DFT results

the barium ruthenium boride Ba₂Ru₃B₅ in C2, No. 5 was studied in r2SCAN meta-GGA, where its imaginary part of the dielectric constant due to interband transitions at 0.5 eV equals 23, its imaginary part of the dielectric constant due to interband transitions at 0.75 eV equals 26, its imaginary part of the dielectric constant due to interband transitions at 1 eV equals 20, its imaginary part of the dielectric constant due to interband transitions at 1.25 eV equals 16, its imaginary part of the dielectric constant due to interband transitions at 1.5 eV equals 15 and its imaginary part of the dielectric constant due to interband transitions at 2 eV equals 14.